Computed values

Within r2SCAN ΔSCF on r2SCAN+rVV10 geometries, a surface W atom (bonded to 10 W, and to Cl of the adsorbate; level with the adsorbate-free surface's top heavy atom; one of 3 alike) beside the adsorbed product of the step MoO2Cl2 → MoO2Cl* + Cl* on bare W(110) slab (adsorbed at a surface density of 0.88 × 10¹⁴ per cm²) (remark: its lab check passed, but had no case like this; the product may have lower forms) is found to have a W 4f7/2 binding energy (referenced to the Fermi level, calibrated to one measured line) of 31.22 eV, a W 4f7/2 chemical shift referenced to the substrate's own W 4f7/2 line of -0.17 eV, an initial-state component of the W 4f7/2 binding energy shift with respect to the substrate line of 0.03 eV and a final-state (screening) contribution to the W 4f7/2 binding energy shift from the substrate line of -0.20 eV.